Computed values

trigonal Na2CdSTe [P3m1] was studied in DFT-LDA, where its electron band mass equals 0.11 m_e.

cubic calcium gallium oxide (Ca3GaO) [Pm-3m] was studied in MACE-MPA-0 (machine-learned potential), where its longitudinal sound velocity vl (polycrystalline) equals 5.537 km s⁻¹, its vt (polycrystal) equals 3.166 km s⁻¹ and its θD from the mean sound velocity equals 372.5 K.

Within DFT (PBEsol), ZnGeO3 ilmenite is found to have a computed band gap Eg of 2.37 eV.

Within hybrid DFT (HSE06), monoclinic CdZn3Hg2S5Se [Cm] (biaxially strained by +3.6% in the (001) plane, cell otherwise fixed) is found to have a computed band gap Eg of 1.26 eV.

monoclinic Li2In2S3Se [C2] was studied in hybrid DFT (HSE06), where its computed band gap Eg equals 3.06 eV.

Within DFT-LDA, tetragonal TlSb2O4Br [P4/mmm] is found to have an electron band mass of 0.24 m_e.

tetragonal Cd-Sn-Pb-Bi compound Cd2SnPbBi4 [I-4] was studied in DFT (PBEsol), where its volume per atom equals 38.2 Å^3/atom.

Cu2Ni3Sn2 [R-3m] was studied in MACE-MPA-0 (machine-learned potential), where its volume per atom equals 14.4 Å^3/atom.

Within DFT (r2SCAN), monoclinic V-Cr-Fe compound V4Cr3Fe [C2] is found to have an average nearest-neighbor distance around Cr (CN = 8) of 2.486 Å and an average nearest-neighbor distance around Fe (CN = 8) of 2.489 Å.

orthorhombic Sr2Sb2O7 [Imma] ((001) plane strained biaxially by -2.4%) was studied in DFT (r2SCAN), where its total energy per atom referenced to zero strain equals 16.62 meV per atom and its average in-plane stress (tensile positive) equals -8.419 GPa.

Within SevenNet-l3i5 (machine-learned potential), trigonal manganese nitride (Mn6N) [P-31m] is found to have a formation enthalpy of -0.10 eV per atom.

tetragonal palladium zinc phosphide (Pd5ZnP) [P4/mmm] was studied in hybrid DFT (HSE06), where its density of states within about 0.2 eV of the Fermi energy equals 0.240 states/eV per atom.

Ta2PtPd [Cmmm] (+0.5% biaxial strain in the (001) plane) was studied in optB88-vdW, where its density of states within about 0.2 eV of the Fermi energy equals 0.681 states/eV per atom, its average Fermi velocity equals 5.205 10⁵ m/s, its total energy per atom referenced to zero strain equals 1.000 meV per atom and its average in-plane stress (tensile positive) equals 2.313 GPa.

Within vdW-DF-C09, tetragonal Cd-Nb-Ni compound CdNbNi2 [P4/mmm] is found to have a formation enthalpy of -0.08 eV per atom.

trigonal indium cadmium vanadium bromide (InCdVBr6) [P312] was studied in DFT (PBEsol), where its elastic stiffness coefficient c13 equals 11.59 GPa, its elastic stiffness coefficient c33 equals 15.78 GPa, its elastic stiffness coefficient c44 equals 8.42 GPa, its largest on-site spin moment equals 1.921 μB, its Voigt-Reuss-Hill Poisson ratio ν_VRH equals 0.323 and its longitudinal sound velocity vl (polycrystalline) equals 2.437 km s⁻¹.

Within SCAN+rVV10, orthorhombic Nb-Pd compound NbPd2 [Immm] (remark: doubtful: it includes the strain energy of another functional's geometry) is found to have a formation enthalpy of -0.49 eV per atom.